formula, space group, case, functional, remark, defect formation enthalpy ΔHf [eV]
Pd3Cu5, Cmmm, "neutral O interstitial, 32-atom cell, Pd-rich", SevenNet-l3i5 (machine-learned potential), -, -0.40
Rb2Mo3As3, "P-6m2, hexagonal", "neutral Mo-on-As antisite (site 1 of 2), pure-element reservoirs, 32-atom supercell", r²SCAN+rVV10, doubtful: it includes the strain energy of another functional's geometry, 4.28
Ge9Si2C, "P3m1, trigonal", "neutral Ge vacancy (site 7 of 9), pure-element reservoirs, 48-atom supercell", r²SCAN, -, 2.08
Ag3VSe4, "P-43m, cubic", "neutral Ag vacancy, pure-element reservoirs, 32-atom supercell", GGA-PBEsol, -, 0.51
Cu2CdSnS3Se, "Cm, monoclinic", "neutral S vacancy (site 1 of 2), pure-element reservoirs, 32-atom supercell", GGA-PBEsol, -, 1.69
TiVN, "P3m1, trigonal", "neutral Ti vacancy, pure-element reservoirs, 27-atom supercell", BEEF-vdW, doubtful: it includes the strain energy of another functional's geometry, 3.78
BaRuSbO6, "P312, trigonal", "neutral Cu in an interstitial position, pure-element reservoirs, 27-atom supercell", rMS-RPBEl, doubtful: it includes the strain energy of another functional's geometry, 0.57
Fe9Pt2Ni, "P4/mmm, tetragonal", "neutral Fe vacancy (site 1 of 4), pure-element reservoirs, 48-atom supercell", GGA-PBEsol, -, 1.67
InSbTe2, P4/mmm, "neutral Sb vacancy, 32-atom cell, from the pure elements", GGA-PBEsol, doubtful, 0.00
CaCu6O8, "Fm-3m, cubic", "neutral H in an interstitial position, pure-element reservoirs, 30-atom supercell", SevenNet-l3i5 (machine-learned potential), -, -0.74
ZrRhAs, "P31m, trigonal", "neutral H in an interstitial position, pure-element reservoirs, 27-atom supercell", GGA-PBEsol, -, 0.45
Ga2Al3BAs6, Pm, "neutral Ga vacancy (site 1 of 2), 24-atom cell, from the pure elements", HSE, doubtful: it includes the strain energy of another functional's geometry, 2.93